Simulation summary

r2SCAN predicts that MnFeGa (No. 194) has a total DOS at the Fermi energy of 0.218 per eV per atom.